Calculated properties

When the reaction [C5H13O2Si]* + Mo(CO)6 → [C5H13O2Si]Mo(CO)5* + CO at a full inhibitor layer of trimethoxy(propyl)silane (bound by Si(nPr)(OMe)3 + H* → SiC5H13O2* + CH4O; 2.8 per nm²) on amorphous SiO2 with 4.1 OH per nm² (1.45 nm² cell, gas at 10 Pa) is calculated with transition-state theory on r²SCAN+rVV10 (remark: not checked against measurements; one patch of a glass that a learned potential made; the slab has a lower form; with estimated vibrations), the log10(net TOF / s⁻¹) at 150 °C, without competing reactions is -14.2, the log10(net TOF / s⁻¹) at 250 °C, without competing reactions is -11.6 and the log10(net TOF / s⁻¹) at 350 °C, without competing reactions is -9.8.
We ran transition-state theory on rev-vdW-DF2//r²SCAN+rVV10 on the reaction N-[C2H6ClSi]* + MoCl5 → N-MoCl4* + [C2H6ClSi]Cl at a full inhibitor layer of dichlorodimethylsilane (bound by SiMe2Cl2 + H* → SiC2H6Cl* + HCl; 2.6 per nm²), less one molecule per cell, on amorphous Si3N4 with 4.3 NH2 and 4.3 NH per nm² (1.16 nm² cell, gas at 10 Pa) (remark: not checked against measurements; a structure isn't fully relaxed; from a constrained structure, not a true saddle; its edge-sharing tetrahedra may be unusually reactive; one patch of a glass that a learned potential made; the final products' energy is unknown; the slab has a lower form; with estimated vibrations) and found that its log10(net TOF / s⁻¹) at 250 °C, without competing reactions is -33.0, its log10(net TOF / s⁻¹) at 400 °C, without competing reactions is -26.1 and its log10(net TOF / s⁻¹) at 550 °C, without competing reactions is -21.7.
We ran transition-state theory on optB88-vdW//r²SCAN+rVV10 on the reaction Hf(NMe2)4 → C8H23HfN4* + H* (by C-H scission; Hf(NMe2)4 = tetrakis(dimethylamido)hafnium) at a full inhibitor layer of butanal (bound by butanal → C4H7O* + ½ H2; 4.0 per nm²) on bare W(110) (1.48 nm² cell, gas at 10 Pa) (remark: not checked against measurements; a product has no bond to the surface, and might desorb; an unconfirmed saddle; assumes that the H is carried off; with estimated vibrations) and found that its log10(net TOF / s⁻¹) at 150 °C, without competing reactions is -12.0, its log10(net TOF / s⁻¹) at 250 °C, without competing reactions is -11.0 and its log10(net TOF / s⁻¹) at 350 °C, without competing reactions is -10.3.
We ran transition-state theory on rev-vdW-DF2//r²SCAN+rVV10 on the reaction Ru(chd)(CO)3 → Ru(chd)(CO)2* + CO* (Ru(chd)(CO)3 = tricarbonyl(1,3-cyclohexadiene)ruthenium) at a full inhibitor layer of acetic acid (bound by AcOH → C2H3O2* + ½ H2; 7.6 per nm²), less one molecule per cell, on bare Ru(0001) surface (10 Pa gas pressure, 1.57 nm² cell) (remark: not checked against measurements; from a constrained structure, not a true saddle; the final products' energy is unknown; the inhibitors move aside, over an unknown barrier; with estimated vibrations) and found that its log10(net TOF / s⁻¹) at 150 °C, without competing reactions is -38.2, its log10(net TOF / s⁻¹) at 250 °C, without competing reactions is -31.7 and its log10(net TOF / s⁻¹) at 350 °C, without competing reactions is -27.2.
We ran transition-state theory on r²SCAN+rVV10 on the reaction [C4H10O3P]* + MoO2Cl2 → Cl* + [C4H10O3P]MoO2Cl* at a full inhibitor layer of butylphosphonic acid (bound by BuPO3H2 → PC4H10O3* + ½ H2; 5.4 per nm²), less one molecule per cell, on bare Cu(111) surface (10 Pa gas pressure, 1.48 nm² cell) (remark: not checked against measurements; from a constrained structure, not a true saddle; the product can fall back, so it assumes a further step that takes 1 s; the reference layer relaxed to a lower form; the top may be a constrained point on the way into the layer; with estimated vibrations) and found that its log10(net TOF / s⁻¹) at 250 °C, without competing reactions is -4.1, its log10(net TOF / s⁻¹) at 400 °C, without competing reactions is -6.2 and its log10(net TOF / s⁻¹) at 550 °C, without competing reactions is -7.5.
We ran transition-state theory on HSE06-D3(BJ)//r²SCAN+rVV10 on the reaction O-H* + Ru(EtCp)(dmpd) → O-Ru(dmpd)* + EtCpH (Ru(EtCp)(dmpd) = (2,4-dimethylpentadienyl)(ethylcyclopentadienyl)ruthenium) on amorphous Al₂O₃ with 7.2×10¹⁴ OH/cm² (10 Pa gas pressure, 1.11 nm² cell) (remark: r2SCAN+rVV10 missed its lab check on sticking probabilities; crowded by its periodic images; one patch of a glass that a learned potential made; the slab has a lower form; with estimated vibrations) and found that its log10(net TOF / s⁻¹) at 150 °C, without competing reactions is -19.0, its log10(net TOF / s⁻¹) at 250 °C, without competing reactions is -14.7, its log10(net TOF / s⁻¹) at 350 °C, without competing reactions is -12.3 and its log10(net TOF / s⁻¹) at 450 °C, without competing reactions is -10.6.
We ran transition-state theory on rev-vdW-DF2//r²SCAN+rVV10 on the reaction [C4H9S]* + Mo(PhEt)2 → [C4H9S]Mo(PhEt)* + PhEt (Mo(PhEt)2 = bis(ethylbenzene)molybdenum) at a full inhibitor layer of butanethiol (bound by BuSH → C4H9S* + ½ H2; 5.9 per nm²), less one molecule per cell, on bare Mo(110) surface (10 Pa gas pressure, 1.54 nm² cell) (remark: not checked against measurements; a structure isn't fully relaxed; from a constrained structure, not a true saddle; its electronic state is in doubt; the final products' energy is unknown; with estimated vibrations) and found that its log10(net TOF / s⁻¹) at 150 °C, without competing reactions is -60.9, its log10(net TOF / s⁻¹) at 250 °C, without competing reactions is -49.7 and its log10(net TOF / s⁻¹) at 350 °C, without competing reactions is -42.0.
When the reaction [C2H5O]* + Hf(NMe2)4 → NMe2* + [C2H5O]Hf(NMe2)3 (Hf(NMe2)4 = tetrakis(dimethylamido)hafnium) at a full inhibitor layer of ethanol (bound by EtOH + OH* → C2H5O* + H2O; 5.9 per nm²), less one molecule per cell, on amorphous HfO₂ with 6.7×10¹⁴ OH/cm² (10 Pa gas pressure, 1.19 nm² cell) is calculated with transition-state theory on optB88-vdW//r²SCAN+rVV10 (remark: not checked against measurements; a higher saddle may lie on the way; an unconfirmed saddle; one patch of a glass that a learned potential made; with estimated vibrations), the log10(net TOF / s⁻¹) at 150 °C, without competing reactions is -24.1, the log10(net TOF / s⁻¹) at 250 °C, without competing reactions is -21.0 and the log10(net TOF / s⁻¹) at 350 °C, without competing reactions is -18.8.